Compound; Symmetry; System; Theory; Remark; Result
gaseous AlCpH2; -; name: (cyclopentadienyl)dihydridoaluminium; PBE0-D3(BJ)//ωB97X-D3(BJ); not checked against measurements; "VIE 8.31 eV; adiabatic IP 8.12 eV"
gas-phase dissociative electron attachment e⁻ + TiEtCl3 → TiCl3 + C2H5⁻; -; -; ωB97M-V//ωB97X-D3(BJ); not checked against measurements; thermochemical onset at 0 K 2.23 eV
the reaction CH3C(CH)OH* → CH3C(CH)O* + H* on Ni/Si-terminated NiSi(111); -; -; optB88-vdW//rev-vdW-DF2; the same calculation in rev-vdW-DF2 missed its lab check; intrinsic activation energy of the surface step, from the adsorbed reactant 0.69 eV
monoclinic (P21/c) HfO2 with Si on 12.5% of the cation sites, with the dopants filling adjacent cation planes in turn, normal to the polar phase's b axis; -; stress-free, Hf28Si4O64 cell; LDA; not checked against measurements; tr(ε_∞)/3 4.82
Th2S3-type titanium sesquioxide; -; -; optB88-vdW//rev-vdW-DF2; not checked against measurements; enthalpy of formation at 298 K from solid Ti and O₂ gas at 1 bar (harmonic approximation) -3.156 eV per atom
a-InGaZnO₄ (cooling rate 270 K/ps); -; "O atom (neighbours Ga at 1.87 Å (which has 4 O), In at 2.07 Å (5 O), In at 2.14 Å (5 O); 2.31 Å from the defect) at an O vacancy holding one H (charge +1; as H on metal; the missing O was bonded to 2 In and 1 Ga; nearest metals Ga at 1.9 Å, In at 2.1 Å, In at 2.5 Å, Ga at 3.5 Å and In at 3.5 Å)"; r2SCAN; "not checked against measurements; a learned potential made the glass; without the cell's charged background, about 0.2 eV higher per unit of positive charge; with the core hole its sign may differ"; "initial-state ΔBE(O 1s) vs. the O mean in the defect-free film 0.58 eV; O 1s binding energy shift in the initial-state approximation, relative to the same atom without the defect 0.37 eV"
CoSi₂(111) (bare, Si-Co-Si termination); -; N atom (bonded to 2 H and N) of intact adsorbed N2H4, coverage = 0.91/nm2; PBEsol ΔSCF on r²SCAN+rVV10 geometries; its lab check passed, but had no case like this; E_B(N 1s) (E_F = 0, calibrated to one experimental line) 399.81 eV
interstitial C solute at the asymmetric Σ75 CSL boundary (3 4̄ 0)/(2 1̄1 10) (misorientation angle 52.2°) in CsCl-structure RuAl; -; MLFF-screened site, rank 2 out of 125 counting from the most stable, areal solute concentration 0.75 atoms/nm²; RPBE; not checked against measurements; segregation energy with the solute's ground-state site in bulk RuAl taken as zero (negative when bound) -1.37 eV
Si2N2O; Cmc21; O on N's site next to a vacancy of N, charge +1, spin 1/2, about C1 symmetry, nucleus: Si with 1 O at 1.63 Å and 1 N at 1.74 Å, 2.56 Å from the atom with the most spin; HSE06; "this charge is never the stable one; the isotropic part lacks core polarization"; "isotropic hyperfine constant a(²⁹Si) 49.5 MHz; axial component b of the ²⁹Si hyperfine tensor (A∥ = a + 2b) -27.3 MHz"
α-cristobalite SiO2(101) with 4.9 single silanols per nm²; -; "band of the bend of CH bonded to two C and Hf (the 2nd highest in wavenumber of 6 such; one mode per cell) at the reacting site after the step O-H* + HfCp(NMe2)3 → O-Hf(C5H5)(NMe2)2* + HNMe2, 1.6 nm² cell"; rev-vdW-DF2; "such values missed their lab check in r2SCAN+rVV10; the product may have lower forms"; harmonic vibrational frequency 1252 cm⁻¹
aqueous cleavage of the Si-O bond of Si(OH)2-O in the ring Si(OH)2O(SiH2O)3 (a cluster model of SiO2) by H3PO4; -; extra explicit waters: 3, etchant: 1 M, mechanism: associative; r²SCAN-D4/SMD//B3LYP-D4; this method missed its lab check; "ΔG of the reactant complex vs. separated reactants (25 °C) 18.7 kJ/mol; free energy of the Si–O bond-forming transition state TS1 relative to the isolated reactants at 25 °C 54.9 kJ/mol; G(first intermediate, adduct) − G(separated reactants) at 25 °C 45.1 kJ/mol; Gibbs free energy of the second transition state (H transfer) relative to the separated reactants at 25 °C 67.6 kJ/mol; G(INT2, adduct) − G(separated reactants) at 25 °C 62.4 kJ/mol; ΔG_PC relative to isolated reactants (T = 25 °C) 21.5 kJ/mol"
amorphous In-Zn-O with In:Zn = 1:1; -; "Zn atom (bonded to 5 O; 3.99 Å from the defect) at an O vacancy holding one H (charge +1; as H on metal; the missing O was bonded to 3 In and 1 Zn; nearest metals Zn at 1.9 Å, In at 2.2 Å, In at 2.6 Å, In at 2.7 Å and Zn at 2.7 Å)"; LAK on r²SCAN geometries; "such values missed their lab check; a learned potential made the glass"; ⁶⁷Zn NQCC (C_Q) 23.1 MHz
subsurface interstitial N under the Ir(100) surface; -; 1.7 N atoms/nm², most stable site up to 2.15 Å deep; rev-vdW-DF2; the real surface reconstructs, unlike this one; "lowest of the three vibrational frequencies of N (host atoms fixed) 424 cm⁻¹; second lowest of the three N normal-mode frequencies in a rigid host 605 cm⁻¹; frequency ν of the stiffest of the three localized N modes with the host held fixed 658 cm⁻¹"
m-hafnia; -; boron incorporated on the oxygen sublattice, Wyckoff position 4e, coordinated by 3 Hf and 1 O at an average distance of 2.19 Å; G0W0@r²SCAN + r²SCAN relaxation energies; "the host's gap may be too narrow; not converged with the cell's size; not checked against measurements"; (3+/+) CTL above the VBM 3.79 eV
monoclinic (P21/c) Hf0.5Zr0.5O2 with Al on 9.38% of the cation sites and P on 9.38% of the cation sites; -; stress-free, one quasi-random Hf13Zr13Al3P3O64 cell; HSE06 on r²SCAN+rVV10 geometries; not checked against measurements; computed band gap (counting any defect levels) 5.20 eV
H/Ge(100)-(2×1) (1 H on each dimer atom); -; ordered monolayer of the alkyne C14H26 (Ge-H* + R-C≡CH → Ge-CH=CHR*, R = dodecyl), Γ = 3.13 molecules nm⁻², 1/cell; rev-vdW-DF2; "this kind of calculation missed its lab check; such tilts were far too large"; cant angle of the chains from the surface normal 58 deg
WOBr₄* → WOBr₃* + Br* on W(110); -; -; optB88-vdW//rev-vdW-DF2; "the same calculation in rev-vdW-DF2 missed its lab check; no saddle, as the path falls straight to the products; a reactant or product has no intact minimum"; peak energy of the proposed reaction pathway with respect to the gaseous reactant -5.30 eV
SiO₂/Si(111) stack; -; "O atom (bonded to 2 Si at 1.60 to 1.67 Å with an angle of 151°; 4.0 Å from the defect's centre; 0.9 Å into the amorphous SiO2 from the interface) at interstitial H (charge -1; 3.0 Å into the Si from the interface) in a stack"; HSE06; one small model of the interface; IAO atomic charge of oxygen in the electronic ground state -0.92 e
Ag adatom on freestanding 1H-MoS₂ (monolayer, ε = 4% biaxial tension) with one S vacancy on each side, nearest to each other; -; as-landed position, N_sheet = 79 with PBC; r²SCAN+rVV10; -; "highest occupied level relative to vacuum on the atom side -5.43 eV; E_LUMO vs. vacuum level on the side with the atom -4.93 eV"
gaseous Pt(MeCp); -; name: (methylcyclopentadienyl)platinum; ωB97M-V//ωB97X-D3(BJ); -; "C 2p AO contribution to the ionized MO (vertical ionization) 69 %; Pt 5d AO contribution to the ionized MO (vertical ionization) 26 %; rms radius of the hole orbital for vertical ionization 2.0 Å"
amorphous Ga-Zn-O with Ga:Zn = 5:1; -; "Zn atom (neighbours O at 1.90, 1.90 and 2.11 Å; nearest metal Ga at 2.89 Å; 2.04 Å from the defect) at an O vacancy (charge +1; the missing O was bonded to 2 Ga and 1 Zn; nearest metals Ga at 1.8 Å, Zn at 2.0 Å, Ga at 2.7 Å, Ga at 3.2 Å and Ga at 3.7 Å)"; HSE06 on r²SCAN geometries; "a learned potential made the glass; this form is never the stable one in HSE06"; "spin-up minus spin-down s-electron count in the atomic PAW sphere 0.023 electrons; p-orbital spin population in the atom's PAW sphere 0.028 electrons; d-orbital spin population in the atom's PAW sphere 0.006 electrons"
lone Mo adatom on Mo(110) capped with one pseudomorphic Pd monolayer; -; -; RPBE; "the same calculation in r2SCAN+rVV10 missed its lab check on metal adatoms; functionals disagree on its spin; the added element's arrangement is assumed"; adsorption energy referenced to the isolated gas-phase atom (negative if bound) -2.220 eV
free-standing h-BN monolayer with one B vacancy and one In adatom, at 2% biaxial tensile strain; -; -; RPBE on r²SCAN+rVV10 geometries; the same calculation in r2SCAN+rVV10 missed its lab check; "depth of the deepest binding site below the free-atom energy (positive if bound) 4.95 eV; E_TS (through-sheet penetration, free atom = 0) -4.03 eV"
gaseous Te(NCO)2⁺; -; doublet, cation of: bis(isocyanato)tellurium; ωB97X-D3(BJ); -; "zero-point vibrational energy (ZPVE) 0.732 eV; lowest vibrational frequency in the harmonic approximation 58 cm⁻¹; highest vibrational frequency in the harmonic approximation 2377 cm⁻¹"
non-crystalline In–Ga–Zn oxide with [In]:[Ga]:[Zn] = 1:1:4; -; Ga atom (bonded to 4 O at 1.82 to 1.86 Å), no defects, quench #1; r²SCAN with semicore states; "such values missed their lab check; a learned potential made the glass"; ⁷¹Ga NMR quadrupolar coupling parameter C_Q -13.5 MHz
model W native-oxide surface (amorphous WO₃, 4.1 OH sites/nm²) with respect to amorphous SiO₂ (4.1 OH sites/nm²); -; initial uptake of MoOCl4 with no inhibitor, at 10 Pa precursor; transition-state theory on HSE06-D3(BJ)//r²SCAN+rVV10 (no better than guessing on published processes); "r2SCAN+rVV10 missed its lab check on sticking probabilities; first steps on ideal surfaces, not a film's selectivity; one patch of a glass that a learned potential made; the slab has a lower form; this approach missed its lab check on selectivity; uptake on oxidised W may be too low"; "log₁₀ of the uptake-rate ratio of oxidized W to SiO₂ at 250 °C -0.1; log₁₀ of the uptake-rate ratio of oxidized W to SiO₂ at 400 °C 0.2; log₁₀ of the uptake-rate ratio of oxidized W to SiO₂ at 550 °C 0.4"
single gas-phase pair of neutral Ga and Mo atoms; -; vs. E_cm, classical scattering on the repulsive part of V(r), lowest state found; scalar-relativistic MP2; not checked against measurements; "diffusion cross-section Q⁽¹⁾ at E = 100 eV 4.23 Å²; diffusion cross-section Q⁽¹⁾ at E = 300 eV 2.63 Å²; diffusion cross-section Q⁽¹⁾ at E = 1000 eV 1.43 Å²"
brookite TiO₂(100) (Pbca, free-standing slab, 6 cation layers); -; 1 adsorbed H₂O per face per 28 Å² surface unit cell, indices based on a 9.2 × 5.4 × 5.1 Å unit cell; r²SCAN+rVV10; "not checked against measurements; sensitive to the arrangement of H; the k-mesh can miss a band edge"; electron affinity (EA) based on the bulk conduction band edge, averaged over the top and bottom surfaces 4.72 eV
single gas-phase pair of neutral Sr and La atoms; -; lowest electronic state found, interaction energy divided by the bare nuclear Coulomb repulsion; scalar-relativistic r²SCAN; "not checked against measurements; r2SCAN's free La atom has a configuration that isn't the lowest in CCSD(T)"; "Coulomb screening factor for atoms 1.8 Å apart 0.000823; Coulomb screening factor for atoms 2 Å apart 0.000421; Coulomb screening factor for atoms 2.2 Å apart 0.000200; Coulomb screening factor for atoms 2.4 Å apart 8.4e-05; Coulomb screening factor for atoms 2.6 Å apart 1.97e-05; Coulomb screening factor for atoms 2.8 Å apart -2.4e-05"
the gas-phase oxidative addition RhCp + CH3OH → RhH(CH3O)Cp; -; -; ωB97X-D3(BJ); -; "q(Rh) (Hirshfeld, reactant 1) 0.23 e; bond distance d(O–H) (reactant 2, reacting bond) 0.96 Å; MBO of the reacting O–H bond in reactant 2 0.98; Hirshfeld partial charge on the O atom of the second reactant -0.26 e"
the aqueous cleavage of the Si-H bond of Si(OSiH3)3-H (a cluster model of silicon's native oxide) by F⁻; -; 3 further explicit waters, etchant at 1 mol/L, associative path; PBE0-D3(BJ)/SMD//B3LYP-D4; "this method missed its lab check; the change with temperature is unreliable"; log10 k (Eyring, per bond, k in s⁻¹, 80 °C, 1 M etchant) 0.0
Sn-substituted Pca2₁ HfO₂, 6.25% of cation sites; -; fully relaxed (zero stress), one Hf₃₀Sn₂O₆₄ SQS realization, single ferroelectric domain, Voigt axes 1 ∥ long lattice vector and 3 ∥ P counted from fluorite; HSE06; not checked against measurements; "elastic modulus C11 314 GPa; elastic modulus C22 411 GPa; elastic modulus C33 399 GPa; elastic modulus C23 123 GPa; elastic modulus C13 74 GPa; elastic modulus C12 118 GPa"